Simulation summary

Calculations on an O atom (in C9H17HfN2O3; bonded to O and C; accepting an H bond from O) of the adsorbed product of the step O-Hf(C5H5)(NMe2)2* + O3 → O-Hf(NMe2)2(C5H5O3)* (earlier: HfCp(NMe2)3 binds at O-H and loses NMe2 as HNMe2) on α-cristobalite SiO2(101) with 4.9 single silanols per nm² (coverage 0.61 per nm²) with PBEsol ΔSCF on r2SCAN+rVV10 geometries (remark: its lab check passed, but had no case like this; the product may have lower forms; less sure, as electrons probably drifted into a level that the hole pulls down) yield a core-level O 1s binding energy (from the vacuum level of the adsorbate-free surface, calibrated to one measured line) of 539.21 eV and a core-level O 1s binding-energy shift (relative to the substrate's own line) of 1.26 eV.